According to r2SCAN, Y on La's site next to Zr on La's site in hexagonal La2O3 [P-3m1] (charge +1, on the O site with 4 La at 2.37 to 2.45 Å) has an average Bader charge of 2 La atoms 3.6 Å from the defect center of 2.09 e, an average Bader charge of 2 La atoms 4.3 Å from the defect center of 2.09 e, a QTAIM charge of a single O atom 4.5 Å away from the defect centre of -1.37 e, an average Bader charge of 2 O atoms 5.4 Å from the defect center of -1.39 e and a QTAIM charge of a single O atom 6.3 Å away from the defect centre of -1.37 e.